In5GaSe3S3 (Cm) | rev-vdW-DF2 | electron band mass 0.12 m_0
YSc2Al2N5 (C2/m) | LDA (remark: doubtful) | electron band mass 0.37 m_0